First-principles data

(213) LiTl2CuSe4 surface in No. 82 | DFT-r2SCAN | surface energy: 0.41 J/m²
(213) BaRu4Sn6 surface in No. 121 | RPBE | surface energy: 0.92 J/m²
ScB12 in Fm-3m, (210) surface | DFT-r2SCAN | surface energy: 2.77 J/m²
(041) Mn2FeSn3 surface in No. 65 | DFT-r2SCAN | surface energy: 1.10 J/m²